{"compound": "LaEr2NC2", "space_group": "P-3m1", "method": "MACE-MPA-0 (machine-learned potential)", "formation energy [eV per atom]": -0.47}
{"compound": "BaGa2O4", "space_group": "P2_1", "method": "DFT-r2SCAN", "formation energy [eV per atom]": -2.45}
{"compound": "BaCaCdTe3", "space_group": "Cmcm", "method": "r2SCAN+D3(BJ)", "remark": "doubtful: it includes the strain energy of another functional's geometry", "formation energy [eV per atom]": -1.51}
{"compound": "HfZr3Sn2N2", "space_group": "P3m1", "method": "optB88-vdW", "remark": "doubtful: it includes the strain energy of another functional's geometry", "formation energy [eV per atom]": -1.21}
{"compound": "Mg2SiSn", "space_group": "I4/mmm", "method": "PET-MAD-S 1.6 (machine-learned potential)", "formation energy [eV per atom]": 0.06}
{"compound": "Ti4ZnInN2", "space_group": "P-6m2", "method": "LAK", "remark": "doubtful: it includes the strain energy of another functional's geometry", "formation energy [eV per atom]": -1.06}
{"compound": "BeCuGaS3", "space_group": "Cm", "method": "DFT-r2SCAN", "formation energy [eV per atom]": -0.87}
{"compound": "TiZn2Sb", "space_group": "P4/mmm", "method": "DFT-HSE06", "formation energy [eV per atom]": -0.11}
{"compound": "SnSTe", "space_group": "P6_3mc", "method": "rVV10", "formation energy [eV per atom]": -0.22}
{"compound": "AcCuF6", "space_group": "C2/m", "method": "r2SCAN+rVV10", "remark": "doubtful: it includes the strain energy of another functional's geometry", "formation energy [eV per atom]": -3.18}
{"compound": "Cs2Pd2CoS4", "space_group": "Fmmm", "method": "N12", "formation energy [eV per atom]": -0.67}
{"compound": "In4N3As", "space_group": "P3m1", "method": "DFT-r2SCAN", "formation energy [eV per atom]": 0.00}